Simulation summary

r2SCAN run on Ba3Sr4O7 (space group Immm) finished: elongation of the Wulff shape = 1.06, flatness of the Wulff polyhedron = 1, largest {hkl} Wulff area fraction = 68 %, area-averaged γ of the equilibrium crystal shape (ECS) = 0.478 J m⁻², formation energy of a 5 nm nanoparticle = -2.762 eV per atom, sphericity (Wulff construction) = 0.81
r2SCAN run on HfTa₂N₄ (space group Cmcm, orthorhombic) finished: elongation of the Wulff shape = 1.15, flatness of the Wulff polyhedron = 1.12, largest {hkl} Wulff area fraction = 38.2 %, area-averaged γ of the equilibrium crystal shape (ECS) = 1.60 J m⁻², formation energy of a 5 nm nanoparticle = -1.291 eV per atom, sphericity (Wulff construction) = 0.90
r²SCAN+rVV10 run on SnSb₃ (space group R3̄m, rhombohedral) finished: elongation of the Wulff shape = 1, flatness of the Wulff polyhedron = 1.214, largest {hkl} Wulff area fraction = 44 %, area-averaged γ of the equilibrium crystal shape (ECS) = 0.45 J m⁻², formation energy of a 5 nm nanoparticle = 0.106 eV per atom, sphericity (Wulff construction) = 0.92
r2SCAN run on MnPt₅ (space group Cmmm, orthorhombic) finished: elongation of the Wulff shape = 1.01, flatness of the Wulff polyhedron = 1.07, area-averaged γ of the equilibrium crystal shape (ECS) = 1.819 J m⁻², formation energy of a 5 nm nanoparticle = -0.134 eV per atom, sphericity (Wulff construction) = 0.92
r2SCAN run on B₂C₁₈O₄F₁₂ (space group P2₁/c, monoclinic) finished: elongation of the Wulff shape = 1.54, flatness of the Wulff polyhedron = 1.05, largest {hkl} Wulff area fraction = 46 %, formation energy of a 5 nm nanoparticle = -1.083 eV per atom
r2SCAN run on YAG (Y₃Al₅O₁₂) (space group Ia3̄d, cubic) finished: elongation of the Wulff shape = 1, flatness of the Wulff polyhedron = 1, largest {hkl} Wulff area fraction = 96 %, area-averaged γ of the equilibrium crystal shape (ECS) = 1.723 J m⁻², formation energy of a 5 nm nanoparticle = -3.430 eV per atom, sphericity (Wulff construction) = 0.95
r2SCAN run on Ta₂Al₄C₅ (space group R3̄m, rhombohedral) finished: elongation of the Wulff shape = 1, flatness of the Wulff polyhedron = 1.433, largest {hkl} Wulff area fraction = 62 %, area-averaged γ of the equilibrium crystal shape (ECS) = 1.46 J m⁻², formation energy of a 5 nm nanoparticle = -0.198 eV per atom, sphericity (Wulff construction) = 0.83
r²SCAN+rVV10 run on Y₄Ge₃ (space group I4̄3d, cubic) finished: elongation of the Wulff shape = 1, flatness of the Wulff polyhedron = 1, area-averaged γ of the equilibrium crystal shape (ECS) = 1.466 J m⁻², formation energy of a 5 nm nanoparticle = -0.758 eV per atom, sphericity (Wulff construction) = 0.98
r²SCAN+rVV10 run on Pr₅NiSb₂ (space group Pbam, orthorhombic) finished: elongation of the Wulff shape = 1.01, flatness of the Wulff polyhedron = 1.187, largest {hkl} Wulff area fraction = 23 %, area-averaged γ of the equilibrium crystal shape (ECS) = 1.08 J m⁻², formation energy of a 5 nm nanoparticle = -0.589 eV per atom, sphericity (Wulff construction) = 0.95
r²SCAN+rVV10 run on Pb7Bi (space group Fm-3m) finished: elongation of the Wulff shape = 1, flatness of the Wulff polyhedron = 1, area-averaged γ of the equilibrium crystal shape (ECS) = 0.465 J m⁻², formation energy of a 5 nm nanoparticle = 0.121 eV per atom, sphericity (Wulff construction) = 0.96
r²SCAN+rVV10 run on GeSi₇ (space group P4̄3m, cubic) finished: elongation of the Wulff shape = 1, flatness of the Wulff polyhedron = 1, area-averaged γ of the equilibrium crystal shape (ECS) = 1.61 J m⁻², formation energy of a 5 nm nanoparticle = 0.258 eV per atom, sphericity (Wulff construction) = 0.96
r2SCAN run on Zr₂ZnN (space group Cmcm, orthorhombic) finished: elongation of the Wulff shape = 1.05, flatness of the Wulff polyhedron = 1.08, largest {hkl} Wulff area fraction = 33.3 %, area-averaged γ of the equilibrium crystal shape (ECS) = 1.77 J m⁻², formation energy of a 5 nm nanoparticle = -0.926 eV per atom, sphericity (Wulff construction) = 0.92
r2SCAN run on Ir₆ZnGa₅ (space group Immm, orthorhombic) finished: elongation of the Wulff shape = 1.01, flatness of the Wulff polyhedron = 1.01, area-averaged γ of the equilibrium crystal shape (ECS) = 1.597 J m⁻², formation energy of a 5 nm nanoparticle = -0.270 eV per atom, sphericity (Wulff construction) = 0.91
r2SCAN run on AgPdZr₂F₁₁ (space group C2/m, monoclinic) finished: elongation of the Wulff shape = 1.339, flatness of the Wulff polyhedron = 1.08, largest {hkl} Wulff area fraction = 32 %, area-averaged γ of the equilibrium crystal shape (ECS) = 0.40 J m⁻², formation energy of a 5 nm nanoparticle = -3.074 eV per atom, sphericity (Wulff construction) = 0.87
r²SCAN+rVV10 run on BiScO₄ (space group P2/c, monoclinic) finished: elongation of the Wulff shape = 1.02, flatness of the Wulff polyhedron = 1.1, largest {hkl} Wulff area fraction = 27 %, area-averaged γ of the equilibrium crystal shape (ECS) = 1.29 J m⁻², formation energy of a 5 nm nanoparticle = -2.077 eV per atom, sphericity (Wulff construction) = 0.938
r²SCAN+rVV10 run on KSc₄S₆ (space group Cmcm, orthorhombic) finished: elongation of the Wulff shape = 1.08, flatness of the Wulff polyhedron = 1.053, largest {hkl} Wulff area fraction = 43 %, area-averaged γ of the equilibrium crystal shape (ECS) = 0.69 J m⁻², formation energy of a 5 nm nanoparticle = -1.991 eV per atom, sphericity (Wulff construction) = 0.88
r2SCAN run on Ba₂ThO₄ (space group Pbam, orthorhombic) finished: elongation of the Wulff shape = 1.07, flatness of the Wulff polyhedron = 1.075, largest {hkl} Wulff area fraction = 33 %, area-averaged γ of the equilibrium crystal shape (ECS) = 0.75 J m⁻², formation energy of a 5 nm nanoparticle = -3.281 eV per atom, sphericity (Wulff construction) = 0.93
r²SCAN+rVV10 run on Bi₆WO₁₂ (space group R3̄, rhombohedral) finished: elongation of the Wulff shape = 1.417, flatness of the Wulff polyhedron = 1, largest {hkl} Wulff area fraction = 33 %, area-averaged γ of the equilibrium crystal shape (ECS) = 0.53 J m⁻², formation energy of a 5 nm nanoparticle = -1.528 eV per atom, sphericity (Wulff construction) = 0.92
r2SCAN run on Y₄ThN₄ (space group R3̄m, rhombohedral) finished: elongation of the Wulff shape = 1, flatness of the Wulff polyhedron = 1.103, area-averaged γ of the equilibrium crystal shape (ECS) = 1.13 J m⁻², formation energy of a 5 nm nanoparticle = -1.482 eV per atom
r2SCAN run on GaSiO3 (space group P-31m) finished: elongation of the Wulff shape = 1.12, flatness of the Wulff polyhedron = 1, largest {hkl} Wulff area fraction = 57 %, area-averaged γ of the equilibrium crystal shape (ECS) = 1.26 J m⁻², formation energy of a 5 nm nanoparticle = -2.348 eV per atom, sphericity (Wulff construction) = 0.954
r2SCAN run on LiGaMo₂O₈ (space group P1̄, triclinic) finished: elongation of the Wulff shape = 1.408, flatness of the Wulff polyhedron = 1.3, largest {hkl} Wulff area fraction = 25 %, area-averaged γ of the equilibrium crystal shape (ECS) = 0.37 J m⁻², formation energy of a 5 nm nanoparticle = -2.113 eV per atom, sphericity (Wulff construction) = 0.86
r²SCAN+rVV10 run on Hf3TlC2 (space group P63/mmc) finished: elongation of the Wulff shape = 1, flatness of the Wulff polyhedron = 1.05, largest {hkl} Wulff area fraction = 39 %, area-averaged γ of the equilibrium crystal shape (ECS) = 2.32 J m⁻², formation energy of a 5 nm nanoparticle = -0.603 eV per atom, sphericity (Wulff construction) = 0.91
r²SCAN+rVV10 run on Hf₄CuSi₃ (space group Pmm2, orthorhombic) finished: elongation of the Wulff shape = 1.03, flatness of the Wulff polyhedron = 1.02, area-averaged γ of the equilibrium crystal shape (ECS) = 2.093 J m⁻², formation energy of a 5 nm nanoparticle = -0.447 eV per atom, sphericity (Wulff construction) = 0.90
r2SCAN run on Sc₄ZrN₄ (space group I4/m, tetragonal) finished: elongation of the Wulff shape = 1, flatness of the Wulff polyhedron = 1.07, largest {hkl} Wulff area fraction = 64 %, area-averaged γ of the equilibrium crystal shape (ECS) = 1.46 J m⁻², formation energy of a 5 nm nanoparticle = -1.721 eV per atom, sphericity (Wulff construction) = 0.82